Simulation summary

Calculations on a Ga atom (bonded to 4 O; to 5 O without the defect; 1.98 Å from the defect) at an O vacancy (charge +2; the missing O was bonded to 1 Ga and 2 Zn; nearest metals Ga at 2.0 Å, Zn at 2.1 Å, Zn at 2.7 Å, Ga at 3.1 Å and Ga at 3.1 Å) in a-InGaZnO4 cooled at a rate of 3 × 10¹² K/s with r2SCAN (remark: not checked against measurements; a learned potential made the glass; the structure isn't a minimum in HSE06; includes a lasting rearrangement of the glass; without the cell's charged background, about 0.2 eV higher per unit of positive charge; with the core hole its sign may differ) yield an initial-state Ga 1s binding-energy shift (relative to its element's mean in the defect-free film) of -0.09 eV and an initial-state Ga 1s binding-energy shift (relative to the same atom without the defect) of -0.06 eV.